Calculated properties

single Cr adatom on monolayer MoSe₂; GGA-PBEsol (remark: the same calculation in r2SCAN+rVV10 missed its lab check on metal adatoms; a closer site of lower spin may have been missed); adsorption energy relative to the free atom (negative = bound): -1.290 eV
Ni/Ag(111) (single adatom, 3% biaxial compression); RPBE (remark: the same calculation in r2SCAN+rVV10 missed its lab check on metal adatoms); adsorption energy relative to the free atom (negative = bound): -1.984 eV
a single W adatom on Mo(110) with Pd in a quarter of its top layer; RPBE (remark: the same calculation in r2SCAN+rVV10 missed its lab check on metal adatoms; the added element's arrangement is assumed); adsorption energy relative to the free atom (negative = bound): -6.015 eV
lone W adatom on the Pt-alloyed Ru(0001) surface, with Pt in 25% of top-layer sites; r2SCAN+rVV10 (remark: this method missed its lab check on metal adatoms; the added element's arrangement is assumed); adsorption energy relative to the free atom (negative = bound): -6.707 eV
a single Ni adatom on Ir(111) under 1.5% of biaxial compression; r2SCAN+rVV10 (remark: this method missed its lab check on metal adatoms); adsorption energy relative to the free atom (negative = bound): -4.037 eV
a single N adatom on bare InAs(110); HSE06+D3(BJ)//r2SCAN+rVV10 (remark: not checked against measurements; the adatom is metastable, as it's lower once it enters or rearranges the surface); adsorption energy relative to the free atom (negative = bound): -2.281 eV
Ga adatom on bare GaAs(110); r2SCAN+rVV10 (remark: this method missed its lab check on metal adatoms); adsorption energy relative to the free atom (negative = bound): -2.049 eV
a single Cr adatom on Cu(111); GGA-PBEsol (remark: the same calculation in r2SCAN+rVV10 missed its lab check on metal adatoms); adsorption energy relative to the free atom (negative = bound): -2.555 eV
single Fe atom adsorbed on monolayer 1T-HfS₂; HSE06+D3(BJ)//r2SCAN+rVV10 (remark: the same calculation in r2SCAN+rVV10 missed its lab check on metal adatoms); adsorption energy relative to the free atom (negative = bound): -2.634 eV
individual B atom on the (110) surface of Rh; RPBE (remark: not checked against measurements); adsorption energy relative to the free atom (negative = bound): -6.576 eV
individual Pb atom on the (111) surface of Pd; GGA-PBEsol (remark: the same calculation in r2SCAN+rVV10 missed its lab check on metal adatoms); adsorption energy relative to the free atom (negative = bound): -4.962 eV
a single Mg adatom on Si(111), with one F on each top Si atom; GGA-PBEsol (remark: the same calculation in r2SCAN+rVV10 missed its lab check on metal adatoms; an idealized termination); adsorption energy relative to the free atom (negative = bound): -1.119 eV
single Mg atom adsorbed on monolayer 1T-PtSe₂; HSE06+D3(BJ)//r2SCAN+rVV10 (remark: the same calculation in r2SCAN+rVV10 missed its lab check on metal adatoms); adsorption energy relative to the free atom (negative = bound): -0.906 eV
a single Ge adatom on Ta(100); r2SCAN+rVV10 (remark: not checked against measurements); adsorption energy relative to the free atom (negative = bound): -6.411 eV
single Ir adatom on monolayer MoS₂; rev-vdW-DF2 (remark: the same calculation in r2SCAN+rVV10 missed its lab check on metal adatoms); adsorption energy relative to the free atom (negative = bound): -3.451 eV
single Ge atom adsorbed on monolayer 1T-PtS₂; r2SCAN+rVV10 (remark: not checked against measurements); adsorption energy relative to the free atom (negative = bound): -1.843 eV
individual Fe atom on the (111) surface of Au; RPBE (remark: the same calculation in r2SCAN+rVV10 missed its lab check on metal adatoms); adsorption energy relative to the free atom (negative = bound): -2.430 eV
single Na atom adsorbed on monolayer 1T-SnS₂; HSE06+D3(BJ)//r2SCAN+rVV10 (remark: the same calculation in r2SCAN+rVV10 missed its lab check on metal adatoms; the program warned about an electronic state; may depend on the cell and k-mesh); adsorption energy relative to the free atom (negative = bound): -2.351 eV
a single Na adatom on Ti(0001); r2SCAN+rVV10 (remark: this method missed its lab check on metal adatoms); adsorption energy relative to the free atom (negative = bound): -1.820 eV
one Sn adatom on TiN(111) fully covered with NH at the bulk-continuation N sites; r2SCAN+rVV10 (remark: this method missed its lab check on metal adatoms; an idealized termination); adsorption energy relative to the free atom (negative = bound): -2.464 eV
individual Bi atom on the (110) surface of W; RPBE (remark: the same calculation in r2SCAN+rVV10 missed its lab check on metal adatoms); adsorption energy relative to the free atom (negative = bound): -3.869 eV
single Cr adatom on θ-TaN(0001) where NH fills every position of the next N; r2SCAN+rVV10 (remark: this method missed its lab check on metal adatoms; the program warned about an electronic state; the slab's magnetism may be an artefact; an idealized termination); adsorption energy relative to the free atom (negative = bound): -2.419 eV
a single Ru adatom on monolayer WSe2 under 3% of biaxial tension; r2SCAN+rVV10 (remark: this method missed its lab check on metal adatoms); adsorption energy relative to the free atom (negative = bound): -2.379 eV
Si adatom on bare TiC(100); rev-vdW-DF2 (remark: not checked against measurements); adsorption energy relative to the free atom (negative = bound): -4.048 eV